DFT results

Formula	Symmetry	Theory	Result	experiment
BaCuSF	P4/nmm	revPBE	theoretical electronic band gap 1.66 eV	band gap 3.2 eV (P4/nmm, 298 K, bulk, undoped)
cubic CoSe₂	Pa3̄	HSEsol	spin magnetic moment of Co 1.29 μ_B	-
Mg₁₀Si₃O₁₄(OH)₄	Pnn2	r²SCAN0	rigidity modulus μ of the isotropic aggregate 105 GPa; E (polycrystalline average) 260 GPa; isotropic Poisson's ratio 0.231; second-order elastic constant C11 298 GPa; second-order elastic constant C12 73.6 GPa; second-order elastic constant C13 101 GPa	Mg10Si3O14(OH)4 (superhydrous B, Pnnm): shear modulus 96.99 GPa (Hill average of single-crystal elastic constants), Poisson's ratio 0.24 (Hill average of single-crystal elastic constants)
vacancy-ordered double perovskite Cs₂TeBr₆	-	RPBE	heat of formation -1.10 eV/atom	-